First-principles data

We ran PET-OMat-S (machine-learned potential) on Ag2 Li1 S4 Sb1 (space group I4̄, tetragonal) (remark: without LO-TO splitting) and found that its highest optical phonon frequency at Γ is 340 cm-1.